First-principles data

At the GGA-PBEsol level, Na₄OBrI in #107 (remark: doubtful) shows a direction-averaged hole mass mh (harmonic mean) of 2.001 m_e. According to AM05, TiVWN3 in P-6 (remark: doubtful: it includes the strain energy of another functional's geometry) has a formation energy of -1.19 eV atom⁻¹.